GGA-PBE gives Ca3MgO4 [Pm-3m] (remark: doubtful: the cell and its end members may not have kept one structure) an energy relative to the composition-weighted average of CaO and MgO in their Fm-3m forms of 101.4 meV atom⁻¹. r²SCAN predicts that tetragonal rutile SnO2 (-2.4% biaxial (001) strain at constant perpendicular cell length) has an electron effective mass of 0.23 mₑ. In the lab, unstrained SnO2 (P42/mnm) shows an electron mass of 0.3 m_e (density-of-states).